formula & system & theory & remark & result \\
\hline
amorphous oxide with a metal composition of In:Ga:Zn = 10:1:1 & O atom (neighbours In at 2.08 Å (which has 3 O), In at 2.12 Å (5 O), In at 2.26 Å (5 O), In at 2.52 Å (6 O); 2.87 Å from the defect) at an O vacancy (charge 0; the missing O was bonded to 4 In; nearest metals In at 1.4 Å, In at 2.1 Å, In at 2.2 Å, In at 2.5 Å and In at 3.8 Å), 1 eV broadening, energy scale calibrated to ZnO's measured peak & LAK with a full core hole on r²SCAN geometries & such values missed their lab check; a learned potential made the glass; it may ionize in a larger cell & onset of the O K-edge absorption (where the cross-section reaches 0.25 Mb) 531.24 eV; centroid of the O K-edge absorption (over 528 to 548 eV) 537.96 eV; peak energy of the O K-edge absorption (1st of 3 peaks) 532.8 eV; peak energy of the O K-edge absorption (2nd of 3 peaks) 535.8 eV; peak energy of the O K-edge absorption (3rd of 3 peaks) 538.8 eV \\
amorphous In-Ga-Zn oxide (In:Ga:Zn = 2:1:3) & O atom (neighbours Zn at 1.91 Å (which has 4 O), Zn at 1.91 Å (4 O), Zn at 1.96 Å (4 O), Zn at 2.30 Å (5 O); 2.58 Å from the defect) at an O vacancy (charge +2; the missing O was bonded to 1 In and 2 Zn; nearest metals Zn at 2.2 Å, Zn at 2.3 Å, In at 2.4 Å, Zn at 3.1 Å and In at 3.1 Å), 1 eV broadening, energy scale calibrated to ZnO's measured peak & r²SCAN with a full core hole & such values missed their lab check; a learned potential made the glass & onset of the O K-edge absorption (where the cross-section reaches 0.25 Mb) 531.09 eV; centroid of the O K-edge absorption (over 528 to 548 eV) 538.78 eV; peak energy of the O K-edge absorption (1st of 3 peaks) 534.8 eV; peak energy of the O K-edge absorption (2nd of 3 peaks) 537.5 eV; peak energy of the O K-edge absorption (3rd of 3 peaks) 542.3 eV \\
amorphous In-Ga-Zn oxide (In:Ga:Zn = 5:1:3) & O atom (neighbours Zn at 2.02 Å (which has 4 O), In at 2.04 Å (4 O), Zn at 2.13 Å (4 O), In at 2.23 Å (6 O); 2.51 Å from the defect) at an O vacancy (charge +2; the missing O was bonded to 2 In and 2 Zn; nearest metals In at 2.1 Å, Zn at 2.2 Å, In at 2.6 Å, Zn at 2.8 Å and In at 3.4 Å), 1 eV broadening, energy scale calibrated to ZnO's measured peak & LAK with a full core hole on r²SCAN geometries & such values missed their lab check; a learned potential made the glass & onset of the O K-edge absorption (where the cross-section reaches 0.25 Mb) 531.03 eV; centroid of the O K-edge absorption (over 528 to 548 eV) 538.03 eV; peak energy of the O K-edge absorption (1st of 4 peaks) 533.0 eV; peak energy of the O K-edge absorption (2nd of 4 peaks) 535.6 eV; peak energy of the O K-edge absorption (3rd of 4 peaks) 538.6 eV; peak energy of the O K-edge absorption (4th of 4 peaks) 540.8 eV \\
amorphous oxide with a metal composition of In:Ga:Zn = 4:1:1 & O atom (neighbours Zn at 2.05 Å (which has 4 O), In at 2.15 Å (5 O), In at 2.16 Å (6 O), In at 2.41 Å (6 O); 2.56 Å from the defect) at an O vacancy (charge +2; the missing O was bonded to 3 In and 2 Zn; nearest metals In at 2.3 Å, Zn at 2.5 Å, In at 2.5 Å, Zn at 2.5 Å and In at 2.6 Å), 1 eV broadening, energy scale calibrated to ZnO's measured peak & r²SCAN with a full core hole & such values missed their lab check; a learned potential made the glass; includes a lasting rearrangement of the glass & onset of the O K-edge absorption (where the cross-section reaches 0.25 Mb) 531.46 eV; centroid of the O K-edge absorption (over 528 to 548 eV) 537.85 eV; peak energy of the O K-edge absorption (1st of 2 peaks) 534.3 eV; peak energy of the O K-edge absorption (2nd of 2 peaks) 538.2 eV \\
amorphous oxide of Ga and Zn in the atomic ratio 1:2 & O atom (neighbours Ga at 1.80 Å (which has 4 O), Ga at 1.83 Å (4 O), Zn at 1.96 Å (4 O)), defect-free, quenched sample 7, 1 eV broadening, energy scale calibrated to ZnO's measured peak & LAK with a full core hole on r²SCAN geometries & such values missed their lab check; a learned potential made the glass & onset of the O K-edge absorption (where the cross-section reaches 0.25 Mb) 532.70 eV; centroid of the O K-edge absorption (over 528 to 548 eV) 538.77 eV; peak energy of the O K-edge absorption (1st of 2 peaks) 537.0 eV; peak energy of the O K-edge absorption (2nd of 2 peaks) 542.9 eV \\
amorphous oxide of Ga and Zn in the atomic ratio 5:1 & random O atom, defect-free & r²SCAN with half a core hole & such values missed their lab check; a learned potential made the glass & onset of the O K-edge absorption (where the cross-section reaches 0.25 Mb, with 1 eV broadening, calibrated to ZnO's measured peak, mean over 64 sites) 532.83 eV; onset of the O K-edge absorption (where the cross-section reaches 0.25 Mb, with 1 eV broadening, calibrated to ZnO's measured peak, lowest of 64 sites) 531.73 eV; onset of the O K-edge absorption (where the cross-section reaches 0.25 Mb, with 1 eV broadening, calibrated to ZnO's measured peak, highest of 64 sites) 533.76 eV; scatter (1σ) of the onset of the O K-edge absorption (over 64 sites) 0.44 eV; onset of the O K-edge absorption (where the cross-section reaches 0.25 Mb, with 1 eV broadening, calibrated to ZnO's measured peak, mean over the 27 sites where it's bonded to 2 Ga and 1 Zn) 532.63 eV; onset of the O K-edge absorption (where the cross-section reaches 0.25 Mb, with 1 eV broadening, calibrated to ZnO's measured peak, mean over the 26 sites where it's bonded to 3 Ga) 533.06 eV \\
amorphous oxide of In and Zn in the atomic ratio 2:1 & O atom (neighbours Zn at 1.83 Å (which has 3 O), Zn at 1.97 Å (5 O), In at 2.04 Å (4 O); 2.59 Å from the defect) at an O vacancy (charge +2; the missing O was bonded to 1 In and 3 Zn; nearest metals Zn at 1.9 Å, Zn at 2.3 Å, Zn at 2.4 Å, In at 2.5 Å and In at 3.3 Å), 1 eV broadening, energy scale calibrated to ZnO's measured peak & r²SCAN with half a core hole & such values missed their lab check; a learned potential made the glass & onset of the O K-edge absorption (where the cross-section reaches 0.25 Mb) 531.25 eV; centroid of the O K-edge absorption (over 528 to 548 eV) 538.52 eV; peak energy of the O K-edge absorption (1st of 4 peaks) 533.1 eV; peak energy of the O K-edge absorption (2nd of 4 peaks) 536.1 eV; peak energy of the O K-edge absorption (3rd of 4 peaks) 541.6 eV; peak energy of the O K-edge absorption (4th of 4 peaks) 544.7 eV \\
amorphous oxide of Ga and Zn in the atomic ratio 2:1 & O atom (neighbours Ga at 1.94 Å (which has 4 O), Ga at 1.96 Å (4 O), Ga at 1.99 Å (4 O)), defect-free, quenched sample 3, 1 eV broadening, energy scale calibrated to ZnO's measured peak & r²SCAN with half a core hole & such values missed their lab check; a learned potential made the glass & onset of the O K-edge absorption (where the cross-section reaches 0.25 Mb) 532.96 eV; centroid of the O K-edge absorption (over 528 to 548 eV) 538.71 eV; peak energy of the O K-edge absorption (1st of 2 peaks) 534.6 eV; peak energy of the O K-edge absorption (2nd of 2 peaks) 538.3 eV \\
amorphous oxide with a metal composition of In:Ga:Zn = 1:4:1 & O atom (neighbours Ga at 1.90 Å (which has 4 O), Ga at 1.93 Å (4 O), Ga at 1.94 Å (5 O)), defect-free, quenched sample 7, 1 eV broadening, energy scale calibrated to ZnO's measured peak & r²SCAN with a full core hole & such values missed their lab check; a learned potential made the glass & onset of the O K-edge absorption (where the cross-section reaches 0.25 Mb) 532.77 eV; centroid of the O K-edge absorption (over 528 to 548 eV) 538.76 eV; peak energy of the O K-edge absorption (1st of 3 peaks) 534.9 eV; peak energy of the O K-edge absorption (2nd of 3 peaks) 536.5 eV; peak energy of the O K-edge absorption (3rd of 3 peaks) 540.8 eV \\
amorphous oxide with a metal composition of In:Ga:Zn = 1:3:6 & O atom (neighbours Zn at 1.94 Å (which has 3 O), Ga at 1.94 Å (4 O), Ga at 1.97 Å (4 O), Zn at 2.37 Å (4 O); 2.0 Å from the defect) at an O vacancy (charge +2; the missing O was bonded to 2 Ga and 1 Zn; nearest metals Ga at 1.6 Å, Ga at 2.0 Å, Zn at 2.4 Å, Ga at 3.3 Å and Zn at 3.3 Å), 1 eV broadening, energy scale calibrated to ZnO's measured peak & r²SCAN with half a core hole & such values missed their lab check; a learned potential made the glass; includes a lasting rearrangement of the glass & onset of the O K-edge absorption (where the cross-section reaches 0.25 Mb) 532.34 eV; centroid of the O K-edge absorption (over 528 to 548 eV) 538.49 eV; peak energy of the O K-edge absorption (1st of 2 peaks) 534.2 eV; peak energy of the O K-edge absorption (2nd of 2 peaks) 536.9 eV \\
amorphous oxide of In and Ga in the atomic ratio 1:1 & O atom (neighbours Ga at 2.00 Å (which has 5 O), In at 2.09 Å (5 O), In at 2.13 Å (6 O)), defect-free, quenched sample 7, 1 eV broadening, energy scale calibrated to ZnO's measured peak & r²SCAN with half a core hole & such values missed their lab check; a learned potential made the glass & onset of the O K-edge absorption (where the cross-section reaches 0.25 Mb) 531.50 eV; centroid of the O K-edge absorption (over 528 to 548 eV) 538.63 eV; peak energy of the O K-edge absorption (1st of 3 peaks) 533.4 eV; peak energy of the O K-edge absorption (2nd of 3 peaks) 535.2 eV; peak energy of the O K-edge absorption (3rd of 3 peaks) 538.1 eV \\
amorphous In-Ga oxide (In:Ga = 1:2) & O atom (neighbours Ga at 1.81 Å (which has 4 O), Ga at 1.89 Å (6 O), In at 2.03 Å (5 O); 2.52 Å from the defect) at an O vacancy (charge 0; the missing O was bonded to 2 In and 2 Ga; nearest metals Ga at 1.8 Å, In at 1.8 Å, Ga at 2.2 Å, In at 2.8 Å and Ga at 3.5 Å), 1 eV broadening, energy scale calibrated to ZnO's measured peak & LAK with a full core hole on r²SCAN geometries & such values missed their lab check; a learned potential made the glass; includes a lasting rearrangement of the glass & onset of the O K-edge absorption (where the cross-section reaches 0.25 Mb) 532.03 eV; centroid of the O K-edge absorption (over 528 to 548 eV) 539.17 eV; peak energy of the O K-edge absorption (1st of 2 peaks) 534.4 eV; peak energy of the O K-edge absorption (2nd of 2 peaks) 538.8 eV \\